First-principles data

vacant N site close to the coherent, pseudomorphic Al0.25Ga0.75N/GaN(0001) interface, in GaN, 6.2 Å from interface 2 (GaN (000-1), N face, against Al0.25Ga0.75N), 4 Ga neighbours
functional: TASK
remark: one site in one model; a metastable level in HSE06; the same calculation in HSE06 missed its lab check
transition level above valence band of GaN (+3/+2): 0.06 eV

an N dangling bond (backed by three Ga) near the interface of Al2O3 on GaN(0001), 1.3 Å into the GaN from interface 2, the N face, (000-1), of GaN against Al2O3
functional: r²SCAN
remark: one site in one model; the same calculation in HSE06 failed its lab check on Si and SiC
transition level above valence band of GaN (0/-1): 0.96 eV